Simulation summary

diffusion of the Co self-interstitial along the Σ3 (112)[1-10] symmetric tilt grain boundary in fluorite CoSi2
functional: GGA-PBEsol
remark: not checked against measurements; a path might leave an antisite behind
migration barrier along [11-1]: 3.11 eV

bare Mo(110) surface, H2 adsorbed on a full inhibitor layer of acetylacetone (enol) (bound by Hacac → C5H7O2* + ½ H2; 3.3 per nm²), 1.54 nm² supercell, gas pressure 10 Pa
functional: transition-state theory on r2SCAN+rVV10
remark: this method missed its lab check on layers' densities and losses
log10 of the equilibrium fractional coverage by the intact molecule at 250 °C, ignoring reactions: -7.0